Simulation summary

[rev-vdW-DF2] CH3CHCH adsorbate on a Si/Ti-terminated (131) slab of C54-type TiSi2 (bulk axes a < b < c): q_Bader(ads) = -1.21 e, adsorption-induced work function shift Δφ for a surface area of 1.11 nm² per adsorbate = -0.34 eV, maximum harmonic vibrational wavenumber of the adsorbate = 3043 cm^-1
[rev-vdW-DF2] RuO(Me-amd) adsorbed on Ru(0001), Me-amd: N,N'-dimethylacetamidinate: q_Bader(ads) = -0.89 e, adsorption-induced work function shift Δφ for a surface area of 1.02 nm² per adsorbate = -1.21 eV, maximum harmonic vibrational wavenumber of the adsorbate = 3034 cm^-1
[r2SCAN+rVV10] GaEt3 adsorbed on Ge(100)-(2×1), with one H on each dimer atom, coverage 0.78 per nm², intact: total Bader charge summed over the adsorbate atoms, net of nuclear charge = -0.07 e, adsorption-induced vacuum level shift = 0.12 eV
[r2SCAN+rVV10] SiMe3(OMe) adsorbed on amorphous SiO2 with 4.1 OH per nm², molecular adsorption, coverage 0.69 nm⁻² (remark: one small patch, and a learned potential made the glass; the surface is metastable, as it has a lower form): total Bader charge summed over the adsorbate atoms, net of nuclear charge = 0.05 e, adsorption-induced vacuum level shift = -0.08 eV
[r2SCAN+rVV10] O2 adsorbed on bare Rh(111), coverage 1.01 per nm², intact: total Bader charge summed over the adsorbate atoms, net of nuclear charge = -0.78 e, change in surface work function due to the adsorbate = 0.28 eV, adsorbate spin magnetic moment from Hirshfeld partitioning (absolute value) = 0.00 μ_B
[rev-vdW-DF2] SiH3SiH2 adsorbed on Ir(111) with an Si precoverage of 7.8 nm⁻², periodic surface cell of 1.03 square nanometres: q_Bader(ads) = 0.25 e, ΔΦ (after minus before adsorption) = -0.31 eV, maximum harmonic vibrational wavenumber of the adsorbate = 2163 cm^-1
[rev-vdW-DF2] SiCl* on Ni/Si-terminated NiSi(111) with Si* preadsorbed at 13.0 nm⁻², periodic surface cell of 1.16 square nanometres: q_Bader(ads) = -0.05 e, ΔΦ (after minus before adsorption) = 0.19 eV, maximum harmonic vibrational wavenumber of the adsorbate = 526 cm^-1
[r2SCAN+rVV10] atomic O adsorbed on bare GaN(10-10), coverage 1.01 per nm²: total Bader charge summed over the adsorbate atoms, net of nuclear charge = -0.75 e, adsorption-induced vacuum level shift = 0.35 eV, adsorbate spin magnetic moment from Hirshfeld partitioning (absolute value) = 0.00 μ_B
[r2SCAN+rVV10] MeNCH2 adsorbed on hydroxylated α-Al2O3(0001), with 15.3 bridging OH per nm², molecular adsorption, coverage 0.73 nm⁻²: total Bader charge summed over the adsorbate atoms, net of nuclear charge = 0.04 e, adsorption-induced vacuum level shift = -0.45 eV
[rev-vdW-DF2] SiClCH3 bound to the silicon-terminated (10-11) face of hexagonal-phase MoSi2: q_Bader(ads) = -0.02 e, adsorption-induced work function shift Δφ for a surface area of 1.07 nm² per adsorbate = -0.17 eV, maximum harmonic vibrational wavenumber of the adsorbate = 3032 cm^-1
[r2SCAN+rVV10] W(NtBu)2(NMe2)2 adsorbed on Si(100)-(2×1), with one Cl on each dimer atom, molecular adsorption, coverage 0.42 nm⁻² (remark: the gap nearly closes, so it's sensitive to the cell and method): total Bader charge summed over the adsorbate atoms, net of nuclear charge = 0.02 e, adsorption-induced vacuum level shift = -0.09 eV
[rev-vdW-DF2] CH3CCHCCH2 on the Al/Sc-terminated (111) surface of Al3Sc: q_Bader(ads) = -2.39 e, adsorption-induced work function shift Δφ for a surface area of 1.16 nm² per adsorbate = -0.34 eV, maximum harmonic vibrational wavenumber of the adsorbate = 3068 cm^-1
[rev-vdW-DF2] MoO2(C2H4)F/Mo(110) adsorption system: q_Bader(ads) = -2.37 e, adsorption-induced work function shift Δφ for a surface area of 1.12 nm² per adsorbate = -0.09 eV, maximum harmonic vibrational wavenumber of the adsorbate = 3020 cm^-1
[r2SCAN+rVV10] C2H6 adsorbed on β-Si3N4(0001) with 6.0 OH and 6.0 NH per nm², coverage 0.67 per nm², intact (remark: the surface is metastable, as it has a lower form): total Bader charge summed over the adsorbate atoms, net of nuclear charge = 0.01 e, adsorption-induced vacuum level shift = -0.10 eV
[r2SCAN+rVV10] HfCp2Me2 adsorbed on amorphous Si2N2O with 1.7 NH2, 3.4 OH and 3.4 NH per nm², molecular adsorption, coverage 0.85 nm⁻² (remark: one small patch, and a learned potential made the glass; the surface is metastable, as it has a lower form): total Bader charge summed over the adsorbate atoms, net of nuclear charge = 0.01 e, adsorption-induced vacuum level shift = 0.13 eV
[rev-vdW-DF2] Cu(hfac)(vtms) adsorbed on Al-terminated θ-CuAl2(001) precovered with 5.5 CH3 per nm², 1.83 nm² cell, hfac: hexafluoroacetylacetonate, vtms: vinyltrimethylsilane, SiC5H12 (remark: the surface itself rearranges; the layer rearranges into a higher form than its reference, and a lower one may exist; it may split as it lands): q_Bader(ads) = -2.23 e, ΔΦ (after minus before adsorption) = -0.05 eV, maximum harmonic vibrational wavenumber of the adsorbate = 3113 cm^-1
[r2SCAN+rVV10] MeCHO adsorbed on Si0.5Ge0.5(100)-(2×1), with one H on each dimer atom, molecular adsorption, coverage 0.82 nm⁻² (remark: one random arrangement of the alloy; at best metastable, as a reacted form is lower in r2SCAN+rVV10): total Bader charge summed over the adsorbate atoms, net of nuclear charge = -0.03 e, adsorption-induced vacuum level shift = -0.67 eV
[r2SCAN+rVV10] Co(EtCp)2 adsorbed on bare Cu(111), molecular adsorption, coverage 0.67 nm⁻²: total Bader charge summed over the adsorbate atoms, net of nuclear charge = 0.52 e, change in surface work function due to the adsorbate = -2.03 eV, adsorbate spin magnetic moment from Hirshfeld partitioning (absolute value) = 0.00 μ_B
[r2SCAN+rVV10] HBr adsorbed on bare bixbyite In2O3(111), coverage 0.56 per nm², intact (remark: at best metastable, as a reacted form is lower in r2SCAN+rVV10): total Bader charge summed over the adsorbate atoms, net of nuclear charge = 0.03 e, adsorption-induced vacuum level shift = -0.19 eV
[r2SCAN+rVV10] RuCpEt(CO)2 adsorbed on amorphous HfO2 with 6.7 OH per nm², molecular adsorption, coverage 0.84 nm⁻² (remark: one small patch, and a learned potential made the glass): total Bader charge summed over the adsorbate atoms, net of nuclear charge = -0.02 e, adsorption-induced vacuum level shift = 0.20 eV
[r2SCAN+rVV10] atomic F adsorbed on fluorinated anatase TiO2(101), with 5.2 terminal F and 5.2 bridging F per nm², coverage 0.86 per nm²: total Bader charge summed over the adsorbate atoms, net of nuclear charge = -0.57 e, adsorption-induced vacuum level shift = 0.00 eV, adsorbate spin magnetic moment from Hirshfeld partitioning (absolute value) = 0.23 μ_B
[rev-vdW-DF2] SiI2CH2CHCH2(ads) on NiSi2(111) with Si termination: q_Bader(ads) = -1.23 e, adsorption-induced work function shift Δφ for a surface area of 1.15 nm² per adsorbate = -0.08 eV, maximum harmonic vibrational wavenumber of the adsorbate = 2964 cm^-1
[r2SCAN+rVV10] SO2 on clean RuAl(110), molecular adsorption, coverage 1.00 nm⁻²: total Bader charge summed over the adsorbate atoms, net of nuclear charge = -0.97 e, change in surface work function due to the adsorbate = 0.76 eV
[rev-vdW-DF2] Mo((CH3)3CN)2(CH3NCH2)(N(CH3)2) adsorbed on Mo/N-terminated β-Mo2N(001) (remark: the program warned about an electronic state): q_Bader(ads) = -1.69 e, adsorption-induced work function shift Δφ for a surface area of 1.62 nm² per adsorbate = -0.86 eV, maximum harmonic vibrational wavenumber of the adsorbate = 3180 cm^-1